Crystal; Symmetry; System; Functional; Result
Ga3La3Ge; Imm2, #44; (010)-oriented surface, 4.4 Å slab; r2SCAN; "mean distance to the nearest neighbour 2.711 Å; distance between the film's outermost nuclei 3.117 Å; shortest distance between two atoms 2.489 Å"
AlAuS2; P2/c, #13; (010)-oriented surface, 10.6 Å slab; r2SCAN; "mean distance to the nearest neighbour 2.294 Å; distance between the film's outermost nuclei 10.76 Å; shortest distance between two atoms 2.267 Å"
Ti2TaAl3; Cmmm; (010) surface, 17.8 Å film; r2SCAN; "mean distance to the nearest neighbour 2.797 Å; distance between the film's outermost nuclei 15.87 Å; shortest distance between two atoms 2.771 Å"
SnTi2N; P63/mmc, #194; (11-20)-oriented surface, 7.8 Å slab; r2SCAN; "mean distance to the nearest neighbour 2.233 Å; distance between the film's outermost nuclei 6.709 Å; shortest distance between two atoms 1.970 Å"
Pd4NiAl5; P4/mmm; (110) surface, 4.2 Å film; r2SCAN; "mean distance to the nearest neighbour 2.532 Å; distance between the film's outermost nuclei 2.132 Å; shortest distance between two atoms 2.431 Å"
CuPtSb; F-43m; (110) surface, 8.6 Å film; r2SCAN; "mean distance to the nearest neighbour 2.565 Å; distance between the film's outermost nuclei 6.939 Å; shortest distance between two atoms 2.523 Å"
Al2VTi3N2; P3m1, #156; (11-20)-oriented surface, 7.3 Å slab; r2SCAN; "mean distance to the nearest neighbour 2.161 Å; distance between the film's outermost nuclei 5.937 Å; shortest distance between two atoms 1.880 Å"
Au8Ir; I4/mmm, #139; (110)-oriented surface, 18.2 Å slab; r2SCAN; "mean distance to the nearest neighbour 2.838 Å; distance between the film's outermost nuclei 16.22 Å; shortest distance between two atoms 2.812 Å"
Sc3AsTe; P21/m; (010) surface, 7.9 Å film; r2SCAN; "mean distance to the nearest neighbour 2.783 Å; distance between the film's outermost nuclei 6.305 Å; shortest distance between two atoms 2.660 Å"
MnCr2; -; (0001)-cut slab, approximately 12 Å thick, {111} in cubic notation, with molybdenum replacing the outermost chromium; PBEsol; "mean distance to the nearest neighbour 2.398 Å; height between the outermost atoms 11.39 Å; distance from a replaced site to the nearest atom of the rest of the film 2.404 Å"
La2Ru2Ga2C; -; (100) film, about 13 Å thick (on the ordered crystal's own axes), with In for the outermost Ga; PBEsol; "mean distance to the nearest neighbour 2.295 Å; height between the outermost atoms 11.87 Å; distance from a replaced site to the nearest atom of the rest of the film 2.678 Å"
AgScBaS2Se; Cmcm, #63; (110)-oriented surface, 7.7 Å slab; HSE06; "mean distance to the nearest neighbour 2.615 Å; distance between the film's outermost nuclei 7.548 Å; shortest distance between two atoms 2.461 Å"
CuPd2Ta; I4/mmm, #139; (100)-oriented surface, 5.8 Å slab; r2SCAN; "mean distance to the nearest neighbour 2.665 Å; distance between the film's outermost nuclei 3.876 Å; shortest distance between two atoms 2.654 Å"
CrMo2WN4; P-6m2, #187; (11-20)-oriented surface, 4.2 Å slab; r2SCAN; "mean distance to the nearest neighbour 2.006 Å; distance between the film's outermost nuclei 2.707 Å; shortest distance between two atoms 1.934 Å"
Ga2AlN3; Cmc21, #36; (100)-oriented surface, 4.7 Å slab; r2SCAN; "mean distance to the nearest neighbour 1.855 Å; distance between the film's outermost nuclei 3.108 Å; shortest distance between two atoms 1.844 Å"
TaTiSb; I4/mmm, #139; (100)-oriented surface, 6.0 Å slab; r2SCAN; "mean distance to the nearest neighbour 2.773 Å; distance between the film's outermost nuclei 4.211 Å; shortest distance between two atoms 2.687 Å"